Calculated properties

crystal  case  functional  remark  result
amorphous Al2O3 with 7.2 OH per nm²  Ru atom (bonded to 8 C) of intact adsorbed RuCpEt(CO)2, coverage 0.90 per nm²  r2SCAN+rVV10  one small patch, and a learned potential made the glass; the surface is metastable, as it has a lower form  shortest bond length Ru-C 1.83 Å; longest bond length Ru-C 2.30 Å; height above the adsorbate-free surface's top heavy atom 1.6 Å
bare RuAl(110)  Ru atom (in C8H10O2Ru; bonded to 6 C, and to 2 Al of the surface) of reacted tricarbonyl(2,3-dimethylbutadiene)ruthenium (split into C8H10O2Ru (on Al and Ru) and CO (on Ru)), coverage 1.00 per nm²  r2SCAN+rVV10  other products may be lower  shortest bond length Ru-C 1.99 Å; longest bond length Ru-C 2.32 Å; shortest bond length Ru-Al (to the surface) 2.57 Å; longest bond length Ru-Al (to the surface) 2.58 Å; height above the adsorbate-free surface's top heavy atom 2.1 Å
bare (0001)-oriented cobalt surface  Ru atom (in C8H10O2Ru; bonded to 6 C, and to 2 Co of the surface) of the adsorbed product of the step Ru(dmbd)(CO)3 → Ru(dmbd)(CO)2* + CO* (dmbd = 2,3-dimethylbutadiene), coverage 1.19 × 10¹⁴ cm⁻²  r2SCAN+rVV10  the product may have lower forms  shortest bond length Ru-C 1.96 Å; longest bond length Ru-C 2.29 Å; shortest bond length Ru-Co (to the surface) 2.46 Å; longest bond length Ru-Co (to the surface) 2.47 Å; height above the adsorbate-free surface's top heavy atom 2.1 Å
pristine TiN (100) facet  Ru atom (bonded to 6 C, and to N of the surface) of intact adsorbed (benzene)(1,3-cyclohexadiene)ruthenium, coverage 0.86 × 10¹⁴ cm⁻²  r2SCAN+rVV10  partly dissociated, with a bond stretched by over 18%  shortest bond length Ru-C 2.15 Å; longest bond length Ru-C 2.38 Å; bond length Ru-N (to the surface) 2.07 Å; height above the adsorbate-free surface's top heavy atom 2.0 Å